* wurtzite AlN(0001) thin-film capacitor with its top and bottom Pt(111) electrodes shorted together, 8 cation planes thick, fcc Pt strained to fit the film, abrupt single-domain model, with 2/3 N added for each outermost cation at its top interface, polarized toward the top interface: r²SCAN+rVV10 (remark: not checked against measurements; an electrode reconstructed) out-of-plane polarization at the film center normalized to the bulk value 100 %
* short-circuited TiN(111)/Hf0.5Zr0.5O2(001)/TiN(111) capacitor with a polar Pca2_1 film and Ti-terminated electrodes, 8 cation planes thick, ordered alloy, rock-salt TiN strained to fit the film, single domain, polarization counted from cubic fluorite, with Sn in place of all the outermost cations at its top interface, polarized toward the top interface: r²SCAN+rVV10 (remark: not checked against measurements; an interface reacted) out-of-plane polarization at the film center normalized to the bulk value 111 %
* Cr/o-HfO2/Cr stack in short circuit ((001)-oriented Pca2_1 film, (110)-oriented metal), body-centred cubic Cr strained onto a film of 8 cation planes, atomically abrupt contacts, single-domain state, zero of polarisation at cubic fluorite: r²SCAN+rVV10 (remark: not checked against measurements; the electrode is strained by up to 5.4%) out-of-plane polarization at the film center normalized to the bulk value 102 %
* a shorted capacitor of wurtzite Al0.67Sc0.33N (0001) between W(110) electrodes, 8 cation planes thick, ordered alloy with zigzag chains of the rarer cation, bcc W strained to fit the film, abrupt single-domain model, with 1/3 N removed for each outermost cation at its top interface, polarized toward the top interface: r²SCAN+rVV10 (remark: not checked against measurements) out-of-plane polarization at the film center normalized to the bulk value 101 %
* wurtzite Al0.67Sc0.33N(0001) thin-film capacitor with its top and bottom Mo(110) electrodes shorted together, 8 cation planes thick, ordered alloy with zigzag chains of the rarer cation, bcc Mo strained to fit the film, single domain, with Si in place of all the outermost cations at its top interface, polarized away from the top interface: r²SCAN+rVV10 (remark: not checked against measurements; an interface reacted) out-of-plane polarization at the film center normalized to the bulk value 102 %
* W/o-Hf0.5Zr0.5O2/W stack in short circuit ((001)-oriented Pca2_1 film, (110)-oriented metal), 8 cation planes thick, ordered alloy, bcc W strained to fit the film, abrupt single-domain model, polarization counted from cubic fluorite, with Hf in place of all the outermost cations at its top interface, polarized toward the top interface: r²SCAN+rVV10 (remark: not checked against measurements) out-of-plane polarization at the film center normalized to the bulk value 107 %
* a shorted capacitor of tetragonal (P4mm) PbZr0.5Ti0.5O3 (001) between Rh(001) electrodes, 17 cation planes thick, ending in PbO, ordered alloy, fcc Rh strained to fit the film, single domain: r²SCAN+rVV10 (remark: not checked against measurements; the electrode is strained by up to 6.0%; an interface reacted) out-of-plane polarization at the film center normalized to the bulk value 101 %
* Ti/o-Hf0.5Zr0.5O2/Ti stack in short circuit ((001)-oriented Pca2_1 film, (0001)-oriented metal), single-domain ordered-alloy slab with 8 cation planes, hexagonal close-packed titanium strained to match it, abrupt contacts, P = 0 for cubic fluorite: r²SCAN+rVV10 (remark: not checked against measurements; the film became distorted at an interface) out-of-plane polarization at the film center normalized to the bulk value 92 %
* W/o-ZrO2/W stack in short circuit ((001)-oriented Pca2_1 film, (110)-oriented metal), 8 cation planes thick, bcc W strained to fit the film, abrupt single-domain model, polarization counted from cubic fluorite, with 1/2 F added for each outermost cation at its top interface, polarized away from the top interface: r²SCAN+rVV10 (remark: not checked against measurements) out-of-plane polarization at the film center normalized to the bulk value 111 %